First-principles data

## Fe14InGe in P4/mmm
DFT (r2SCAN) results
magnetic moment: 2.4 μB/atom

## Fe<sub>5</sub>Sn(31-2) in C2/m
DFT (r2SCAN) results
surface energy: 1.9 J/m2